Computed values

Q: What does HSE06 ΔSCF on r²SCAN geometries give for a Zn atom (neighbours O at 1.93, 1.94, 1.97 and 2.11 Å; nearest metal Ga at 3.08 Å; 2.49 Å from the defect) at interstitial H (charge +1; as a hydroxyl; nearest metals Zn at 2.5 Å, Zn at 2.5 Å, In at 2.7 Å, Ga at 3.0 Å and Ga at 3.0 Å) in amorphous InGaZnO4 (cooled at 270 K/ps) (remark: not checked against measurements; a learned potential made the glass; without the cell's charged background, about 0.2 eV higher per unit of positive charge)?
A: The ΔBE(Zn 2p) relative to the Zn mean in the defect-free film is 0.48 eV.